First-principles data

formula & space group & system & theory & result & experimental value \\
\hline
KBaPb$_6$ & Fm-3m & - & r²SCAN+rVV10 & crystallographic density D$_x$ 9.27 g/cc; E$_{hull}$ (compound itself excluded from the hull) 59 meV per atom; cohesion energy 3.01 eV atom⁻¹; Fermi-level density of states 0.56 per eV per atom & - \\
RhAl$_2$ & Fm-3m & - & DFT (r2SCAN) & crystallographic density D$_x$ 5.26 g/cc; cohesion energy 4.93 eV atom⁻¹; Fermi-level density of states 0.47 per eV per atom & - \\
TiAuAl & P6$_3$/mmc & no spin & DFT (r2SCAN) & crystallographic density D$_x$ 9.28 g/cc; cohesion energy 4.44 eV atom⁻¹; Fermi-level density of states 1.04 per eV per atom & - \\
Sr$_2$MgCoO$_6$ & Fm-3m & - & DFT (r2SCAN) & crystallographic density D$_x$ 5.16 g/cc; cohesion energy 4.88 eV atom⁻¹; Fermi-level density of states 0.49 per eV per atom & - \\
CrSiSe$_3$ & R-3 & - & r²SCAN+rVV10 & crystallographic density D$_x$ 4.78 g/cc; E$_{hull}$ (compound itself excluded from the hull) -26 meV per atom; cohesion energy 4.00 eV atom⁻¹ & - \\
MnBe$_2$P$_2$ & P-3m1 & - & r²SCAN+rVV10 & crystallographic density D$_x$ 3.24 g/cc; E$_{hull}$ (compound itself excluded from the hull) 14 meV per atom; cohesion energy 4.07 eV atom⁻¹; Fermi-level density of states 0.03 per eV per atom & - \\
Mn$_2$O$_3$ (manganese(III) oxide) & R-3 & - & r²SCAN+U & crystallographic density D$_x$ 5.11 g/cc; E$_{hull}$ (compound itself excluded from the hull) 29 meV per atom & Mn2O3 (cubic, Ia-3): density 4.81 g/cm³ (specific gravity) \\
LiBa$_2$In & Fm-3m & - & DFT (r2SCAN) & crystallographic density D$_x$ 4.13 g/cc; cohesion energy 2.31 eV atom⁻¹ & - \\